Within r2SCAN, Zr3FeN (space group Cmcm) is found to have a maximum on-site magnetic moment of 2.10 μ_B, a μ_0M_s of 0.00 T, an abs((N_↑ − N_↓)/(N_↑ + N_↓)) at E_F of 0.00 % and an energy advantage of parallel spin alignment over the best alternative arrangement of -73 meV per magnetic atom.
Na₁₁Nb₄O₁₆ (space group #12) was studied in r2SCAN (remark: the magnetic order is undecided), where its maximum on-site magnetic moment equals 0.20 μ_B, its μ_0M_s equals 0.03 T and its energy advantage of parallel spin alignment over the best alternative arrangement equals 1 meV per magnetic atom.